A nearest-neighbor Nb_Zr–La_Zr pair in monoclinic zirconia (charge 0) was studied in r2SCAN (remark: such values missed their lab check), where its initial-state shift in O 1s core-electron binding energy (ΔCEBE) from its perfect-crystal value, for a single atom 3.0 Å from the defect center equals 0.18 eV, its initial-state shift in O 1s core-electron binding energy (ΔCEBE) from its perfect-crystal value, for a single atom 3.1 Å from the defect center equals -0.13 eV, its initial-state shift in O 1s core-electron binding energy (ΔCEBE) from its perfect-crystal value, for a single atom 3.4 Å from the defect center equals -0.27 eV, its initial-state shift in O 1s core-electron binding energy (ΔCEBE) from its perfect-crystal value, for a single atom 3.8 Å from the defect center equals 0.19 eV, its initial-state shift in O 1s core-electron binding energy (ΔCEBE) from its perfect-crystal value, for a single atom 3.9 Å from the defect center equals -0.18 eV and its initial-state shift in O 1s core-electron binding energy (ΔCEBE) from its perfect-crystal value, for a single atom 4.0 Å from the defect center equals 0.34 eV.
A nearest-neighbor Sn_Hf–Sn_Hf pair in monoclinic hafnium oxide (charge -2) was studied in r2SCAN (remark: such values missed their lab check), where its initial-state shift in O 1s core-electron binding energy (ΔCEBE) from its perfect-crystal value, for a single atom 0.9 Å from the defect center equals -0.38 eV, its initial-state shift in O 1s core-electron binding energy (ΔCEBE) from its perfect-crystal value, for a single atom 2.2 Å from the defect center equals -0.22 eV, its initial-state shift in O 1s core-electron binding energy (ΔCEBE) from its perfect-crystal value, for a single atom 2.4 Å from the defect center equals -0.14 eV, its initial-state shift in O 1s core-electron binding energy (ΔCEBE) from its perfect-crystal value, for a single atom 2.7 Å from the defect center equals -0.80 eV, its initial-state O 1s ΔBE referenced to the defect-free host (1 atom, distance to defect center 3.1 Å, algebraic minimum over 2 nonequivalent sites at that distance) equals -0.67 eV and its initial-state ΔEB(O 1s) w.r.t. perfect crystal (one atom at r = 3.1 Å from defect center, higher-valued of 2 site types at this r) equals -0.21 eV.